DFT results

La6IrIn2 (P-62m); DFT-r2SCAN; electrons per atom (filled shells, In 5s): 1.2; band centre from the Fermi level (filled shells, In 5s): -5.19 eV; electrons per atom (filled shells, In 5p): 2.1; band centre from the Fermi level (filled shells, In 5p): -1.18 eV
MgMnV(PO4)2F2 (P-1); r2SCAN+U; electrons per atom (filled shells, Mn 3d): 5.1; band centre from the valence band top (filled shells, Mn 3d): -2.68 eV; electrons per atom (filled shells, V 3d): 2.8; band centre from the valence band top (filled shells, V 3d): -4.32 eV; electrons per atom (filled shells, P 3p): 1.0; band centre from the valence band top (filled shells, P 3p): -6.65 eV
Rb3CdZn2F9 (P-3m1); DFT-r2SCAN; electrons per atom (filled shells, F 2p): 5.8; band centre from the valence band top (filled shells, F 2p): -2.33 eV
Mn3RhAs4 (P2/m); DFT-r2SCAN; electrons per atom (filled shells, Mn 3d): 5.5; band centre from the Fermi level (filled shells, Mn 3d): -3.57 eV; electrons per atom (filled shells, Rh 4d): 8.3; band centre from the Fermi level (filled shells, Rh 4d): -3.17 eV; electrons per atom (filled shells, As 4s): 1.7; band centre from the Fermi level (filled shells, As 4s): -11.60 eV
SrPt2Bi4 (P42/mnm); r2SCAN+rVV10; electrons per atom (filled shells, Pt 5d): 9.1; band centre from the Fermi level (filled shells, Pt 5d): -3.06 eV; electrons per atom (filled shells, Bi 6s): 1.9; band centre from the Fermi level (filled shells, Bi 6s): -10.82 eV; electrons per atom (filled shells, Bi 6p): 3.3; band centre from the Fermi level (filled shells, Bi 6p): -3.08 eV
AgSnF5 (C2/c); DFT-r2SCAN; electrons per atom (filled shells, F 2p): 5.6; band centre from the valence band top (filled shells, F 2p): -4.30 eV
C17H10F4N2 (P-1); r2SCAN+rVV10; electrons per atom (filled shells, C 2p): 2.6; band centre from the valence band top (filled shells, C 2p): -5.60 eV; electrons per atom (filled shells, H 1s): 0.7; band centre from the valence band top (filled shells, H 1s): -6.16 eV; electrons per atom (filled shells, N 2p): 3.2; band centre from the valence band top (filled shells, N 2p): -5.54 eV
U2Ni2Sn (P4/mbm); DFT-r2SCAN; electrons per atom (filled shells, U 6d): 2.9; band centre from the Fermi level (filled shells, U 6d): -2.77 eV; electrons per atom (filled shells, U 5f): 2.9; band centre from the Fermi level (filled shells, U 5f): -0.81 eV; electrons per atom (filled shells, Ni 3d): 8.7; band centre from the Fermi level (filled shells, Ni 3d): -2.40 eV
BaPd4In2Sn (R-3m); DFT-r2SCAN; electrons per atom (filled shells, In 5p): 2.1; band centre from the Fermi level (filled shells, In 5p): -2.80 eV; electrons per atom (filled shells, Sn 5s): 1.3; band centre from the Fermi level (filled shells, Sn 5s): -8.15 eV; electrons per atom (filled shells, Sn 5p): 2.5; band centre from the Fermi level (filled shells, Sn 5p): -4.22 eV
Ti4CSb2 (Pbam); DFT-r2SCAN; electrons per atom (filled shells, Ti 3d): 3.0; band centre from the Fermi level (filled shells, Ti 3d): -2.00 eV; electrons per atom (filled shells, C 2p): 3.4; band centre from the Fermi level (filled shells, C 2p): -3.69 eV; electrons per atom (filled shells, Sb 5s): 1.6; band centre from the Fermi level (filled shells, Sb 5s): -10.27 eV
CrSeS (P63mc); r2SCAN+rVV10; electrons per atom (filled shells, Cr 3d): 5.0; band centre from the valence band top (filled shells, Cr 3d): -2.22 eV; electrons per atom (filled shells, Se 4p): 4.2; band centre from the valence band top (filled shells, Se 4p): -2.98 eV; electrons per atom (filled shells, S 3p): 4.4; band centre from the valence band top (filled shells, S 3p): -3.09 eV
Rb3ThNp3Se8 (C2/m); r2SCAN+rVV10; electrons per atom (filled shells, Rb 4p): 6.0; band centre from the valence band top (filled shells, Rb 4p): -12.02 eV; electrons per atom (filled shells, Th 6d): 2.3; electrons per atom (filled shells, Th 5f): 0.6; band centre from the valence band top (filled shells, Th 5f): -2.31 eV; electrons per atom (filled shells, Np 6d): 1.9
Sc6P2TeSe3 (C2/m); DFT-r2SCAN; electrons per atom (filled shells, Sc 3d): 1.9; band centre from the Fermi level (filled shells, Sc 3d): -3.19 eV; electrons per atom (filled shells, P 3p): 4.1; band centre from the Fermi level (filled shells, P 3p): -3.71 eV; electrons per atom (filled shells, Te 5s): 1.7; band centre from the Fermi level (filled shells, Te 5s): -12.85 eV
V4MnFe3 (P4/mmm); DFT-r2SCAN; electrons per atom (filled shells, V 3d): 3.9; band centre from the Fermi level (filled shells, V 3d): -2.31 eV; electrons per atom (filled shells, Mn 3d): 5.8; band centre from the Fermi level (filled shells, Mn 3d): -2.75 eV; electrons per atom (filled shells, Fe 3d): 6.7; band centre from the Fermi level (filled shells, Fe 3d): -3.25 eV
Pd14ZnAs (Amm2); DFT-r2SCAN; electrons per atom (filled shells, As 4p): 3.3; band centre from the Fermi level (filled shells, As 4p): -5.10 eV
Sm2(CN2)NCl (Cmmm); DFT-r2SCAN; electrons per atom (filled shells, Sm 5d): 1.5; band centre from the valence band top (filled shells, Sm 5d): -3.20 eV; electrons per atom (filled shells, C 2p): 1.9; band centre from the valence band top (filled shells, C 2p): -6.17 eV; electrons per atom (filled shells, N 2p): 3.9; band centre from the valence band top (filled shells, N 2p): -3.40 eV
TiPt9Ga2 (P4/mmm); DFT-r2SCAN; electrons per atom (filled shells, Ti 3d): 2.7; band centre from the Fermi level (filled shells, Ti 3d): -3.14 eV; electrons per atom (filled shells, Pt 5d): 8.9; band centre from the Fermi level (filled shells, Pt 5d): -3.62 eV; electrons per atom (filled shells, Ga 4s): 1.3; band centre from the Fermi level (filled shells, Ga 4s): -6.92 eV
V3Mo6Cr2 (C2/m); DFT-r2SCAN; electrons per atom (filled shells, V 3d): 3.9; band centre from the Fermi level (filled shells, V 3d): -1.62 eV; electrons per atom (filled shells, Mo 4d): 5.3; band centre from the Fermi level (filled shells, Mo 4d): -2.58 eV; electrons per atom (filled shells, Cr 3d): 5.0; band centre from the Fermi level (filled shells, Cr 3d): -1.98 eV
SrLa2F8 (Cm); DFT-r2SCAN; electrons per atom (filled shells, La 5d): 0.9; band centre from the valence band top (filled shells, La 5d): -1.87 eV; electrons per atom (filled shells, La 4f): 0.2; band centre from the valence band top (filled shells, La 4f): -1.10 eV; electrons per atom (filled shells, F 2p): 5.6; band centre from the valence band top (filled shells, F 2p): -1.10 eV
Ba4CaCu2O6(CO3) (Amm2); r2SCAN+U (remark: Its Cu is formally divalent, but has no moment here. Opposed spins weren't tried, and may lie lower and have a far wider gap, so this state and its values may be false); electrons per atom (filled shells, Ba 5p): 5.9; band centre from the valence band top (filled shells, Ba 5p): -11.69 eV; electrons per atom (filled shells, Cu 3d): 9.3; band centre from the valence band top (filled shells, Cu 3d): -3.35 eV; electrons per atom (filled shells, C 2p): 1.4; band centre from the valence band top (filled shells, C 2p): -7.19 eV
FePS (P2/m); DFT-r2SCAN; electrons per atom (filled shells, Fe 3d): 6.9; band centre from the Fermi level (filled shells, Fe 3d): -2.35 eV; electrons per atom (filled shells, P 3p): 3.5; band centre from the Fermi level (filled shells, P 3p): -4.12 eV; electrons per atom (filled shells, S 3p): 4.3; band centre from the Fermi level (filled shells, S 3p): -5.14 eV
PtAu2Sn6 (P-31m); DFT-r2SCAN; electrons per atom (filled shells, Sn 5p): 2.5; band centre from the Fermi level (filled shells, Sn 5p): -3.01 eV
CaMn2Bi2 (P-3m1); r2SCAN+rVV10; electrons per atom (filled shells, Mn 3d): 5.4; band centre from the valence band top (filled shells, Mn 3d): -3.90 eV; electrons per atom (filled shells, Bi 6s): 1.8; band centre from the valence band top (filled shells, Bi 6s): -11.26 eV; electrons per atom (filled shells, Bi 6p): 4.6; band centre from the valence band top (filled shells, Bi 6p): -2.67 eV
HfZr2Ni2AuZn3 (Amm2); DFT-r2SCAN; electrons per atom (filled shells, Hf 5d): 3.3; band centre from the Fermi level (filled shells, Hf 5d): -2.34 eV; electrons per atom (filled shells, Zr 4d): 3.4; band centre from the Fermi level (filled shells, Zr 4d): -2.19 eV; electrons per atom (filled shells, Ni 3d): 8.8; band centre from the Fermi level (filled shells, Ni 3d): -2.28 eV